tetragonal mercury indium tin phosphide HgIn2SnP4 [I-42m, no. 121], temperature: 300, grain: 50 / Boltzmann equation in PET-MAD, on a structure that the potential relaxed and DFT didn't / mean lattice thermal conductivity in grains of 50 nm at 300 K by the Boltzmann equation in a learned potential 3.07 W/(m K)
Na2SnGeI3Br3 [R3] / r2SCAN+rVV10 / lowest optical vibration at Γ 35 cm⁻¹ / highest vibration at Γ, with the longitudinal shift 186 cm⁻¹ / mean frequency of the polar vibrations 56 cm⁻¹
orthorhombic KHg2 intermetallic [Imma, no. 74] / GGA-PBEsol / phonon-limited resistivity at 300 K along the best direction 39.09 μΩ cm / ratio of the highest to the lowest resistivity by direction 1.33 / phonon-limited resistivity at 77 K by Ziman's formula 10.88 μΩ cm / rise of the phonon-limited resistivity with temperature at 300 K 0.335 % per K / Drude lifetime of the electrons at 300 K 5.7 fs / plasma energy in PBEsol 4.42 eV
orthorhombic mercury sulfide HgS [Pnma, no. 62] / r²SCAN / bulk modulus 20 GPa; vs measured: HgS (phase not stated): bulk modulus = 68.6 GPa